crystal	space group	theory	E_form [eV atom⁻¹]	expt.
NaSCN	Pnma	r2SCAN	-0.4	formation enthalpy -39.94 kcal/mol, or -0.433 eV/atom (298 K)
Al2InN3	Cmc2_1	r2SCAN	-1.1	-
Sn3Ti2O10	Cmm2	HSE06	-2.3	-
Ag4Mg5	I4/mmm	r2SCAN	-0.2	-